Calculated properties

When the second transition state in the aqueous cleavage of the Ge-Ge bond of GeH2(OH)-GeH3 (a cluster model of germanium) by water (helped by H3PO4) (3 further explicit waters, etchant at 1 mol/L, direct path with no adduct; at this point: H transfer) is calculated with B3LYP-D4/C-PCM, the Ge-Ge distance (bond to the leaving group) is 4.160 Å and the magnitude of the imaginary frequency is 154 cm-1.

When the second transition state in the aqueous cleavage of the Ge-Ge bond of GeH-Ge at a corner of a ten-atom cage cut from germanium and capped with H, as on a (111) face (a cluster model of germanium) by HF2⁻ (3 further explicit waters, etchant at 1 mol/L, direct path with no adduct; at this point: H transfer) is calculated with B3LYP-D4/C-PCM, the Ge-Ge distance (bond to the leaving group) is 3.808 Å and the magnitude of the imaginary frequency is 1230 cm-1.

We ran B3LYP-D4/C-PCM on the second intermediate in the aqueous cleavage of the Ge-Ge bond of Ge(OGeH3)3-GeH3 (a cluster model of germanium under its native oxide) by F⁻ (3 further explicit waters, etchant at 1 mol/L, associative path; at this point: with the bond broken and a new group on the center) and found that its Ge-Ge distance (bond to the leaving group) is 4.220 Å, its Ge-F distance (new bond) is 1.772 Å and its angle between the new bond and the bond to the leaving group is 164 degrees.

When the second transition state in the aqueous cleavage of the Ge-Ge bond of Ge(GeH3)3-GeH3 (a cluster model of germanium) by OH⁻ with N(CH3)4⁺ (3 further explicit waters, etchant at 1 mol/L, its parts already together, direct path with no adduct; at this point: H transfer) is calculated with B3LYP-D4/C-PCM, the Ge-Ge distance (bond to the leaving group) is 4.227 Å and the magnitude of the imaginary frequency is 1343 cm-1.